Simulation summary

[r2SCAN+rVV10] F/Ge(110) at a coverage of one F on every top-layer Ge atom, etch step (*Ge)GeF3 + *Ge-F → *Ge + *Ge + GeF4(g) (GeF4 leaving, with a neighbour's F; once the site has reacted with 2 F2), 1.36 nm² supercell (remark: so low a frequency is only rough): lower bound on the transition state's imaginary frequency = 21 cm-1
[r2SCAN+rVV10] α-cristobalite SiO2(101) surface with 4.9 single silanol groups/nm², reaction O-SiH3* + glycol → O-SiH2(OCH2CH2OH)* + H2 (co-reactant's ligand exchange; following O-H* + SiH3(NiPr2) → O-SiH3* + HNiPr2; the grafted Si is bonded to one O of the surface), 1.63 nm² surface cell: lower bound on the transition state's imaginary frequency = 1039 cm-1